rVV10 run on 1T-TiSe2, uniaxial strain ∥ [1-100]: -2.4% finished: average DOS within approximately ±0.2 eV of the Fermi level = 0.332 states/eV per atom, mean Fermi speed = 3.541 10⁵ m/s, strain-induced change in total energy = 4.159 meV atom⁻¹, uniaxial normal stress (compression negative) = -2.368 GPa